[GFN1-xTB (tight binding)] GeSi10C in P3m1, trigonal, (11-20) biaxial strain, ε = -0.75% (remark: without LO-TO splitting): highest Γ-point phonon frequency = 649 cm^-1
[HSE06] Sr2H3Br in P-3m1, trigonal, in the unit cell of Ba2H3Br (remark: without LO-TO splitting): highest Γ-point phonon frequency = 825 cm^-1
[PBEsol] CsKPtH2 in R3m, rhombohedral (remark: without LO-TO splitting): highest Γ-point phonon frequency = 2044 cm^-1
[r2SCAN] RbPtO6Cl in P312, trigonal, -1% axial strain in the [0001] direction (remark: without LO-TO splitting): highest Γ-point phonon frequency = 749 cm^-1
[PBEsol] K2AuBi in Cmcm, orthorhombic (remark: without LO-TO splitting): highest Γ-point phonon frequency = 155 cm^-1
[r2SCAN] CsPbO6I in P312, trigonal, pressurized to 20 GPa (remark: without LO-TO splitting): highest Γ-point phonon frequency = 750 cm^-1
[r2SCAN] Ca2MgPAs in Cmc21, +2.4% biaxial strain in the (010) plane (remark: without LO-TO splitting): highest Γ-point phonon frequency = 334 cm^-1
[PET-OMAD-S (machine-learned potential)] YSi2TaO8 in I-4 (remark: without LO-TO splitting): highest Γ-point phonon frequency = 859 cm^-1
[r2SCAN] D03 Cu3Al, (111) biaxial strain, ε = +2% (remark: without LO-TO splitting): highest Γ-point phonon frequency = 305 cm^-1
[PET-MAD-S 1.6 (machine-learned potential)] Y3Au2Ag in P4/mmm (remark: without LO-TO splitting): highest Γ-point phonon frequency = 158 cm^-1
[SOGGA] Au2MgZn in P4/mmm, tetragonal (remark: without LO-TO splitting): highest Γ-point phonon frequency = 261 cm^-1
[LDA] L21 MnCo2Al (remark: without LO-TO splitting): highest Γ-point phonon frequency = 366 cm^-1
[PET-MAD-S 1.6 (machine-learned potential)] BaMg2InGa in I4mm (remark: without LO-TO splitting): highest Γ-point phonon frequency = 210 cm^-1
[PBEsol] RbH in P63/mmc, on the lattice of CsH (remark: without LO-TO splitting): highest Γ-point phonon frequency = 675 cm^-1
[r2SCAN+D3(BJ)-ATM] LaHfSbO6 in P312, trigonal (remark: without LO-TO splitting): highest Γ-point phonon frequency = 665 cm^-1
[PBEsol] SrHfO3 in Cmcm, orthorhombic, (001)-plane biaxial strain: +3%, cell clamped out of plane (remark: without LO-TO splitting): highest Γ-point phonon frequency = 703 cm^-1
[PBEsol] Sc2InAlN4 in P2/m, monoclinic (remark: without LO-TO splitting): highest Γ-point phonon frequency = 679 cm^-1
[Stillinger-Weber (force field)] Cd3HgZn2Te6 in P3m1 (remark: without LO-TO splitting): highest Γ-point phonon frequency = 263 cm^-1
[r2SCAN] Rb2CdThSe4 in P2/m, monoclinic (remark: without LO-TO splitting): highest Γ-point phonon frequency = 177 cm^-1
[r2SCAN] BaSrNBr in R3m (remark: without LO-TO splitting): highest Γ-point phonon frequency = 376 cm^-1
[PBEsol] Mg4GeSe5 in I4/m, tetragonal, (001) biaxial strain, ε = +1% (remark: without LO-TO splitting): highest Γ-point phonon frequency = 220 cm^-1
[CHGNet 0.3.0 (machine-learned potential)] stannite Cu2CdSnSe4, (100) biaxial strain, ε = -2.4% (remark: without LO-TO splitting): highest Γ-point phonon frequency = 163 cm^-1
[r2SCAN+D4] CdMg4S4Se in I-4m2, tetragonal (remark: without LO-TO splitting): highest Γ-point phonon frequency = 405 cm^-1
[SevenNet-l3i5+D3(BJ) (machine-learned potential)] Al3B3As4Sb2 in P3m1, trigonal, (0001) biaxial strain, ε = -0.75% (remark: without LO-TO splitting): highest Γ-point phonon frequency = 713 cm^-1